Calculations on adsorbed CCC(C)O on Mo(110) with rev-vdW-DF2 yield a d(C_ads–Mo_surf), shortest of 2.04 Å, a d(O_ads–Mo_surf), shortest of 2.13 Å, a longest C–C bond in the adsorbed species of 1.48 Å and a C–O bond length in the adsorbate of 1.40 Å.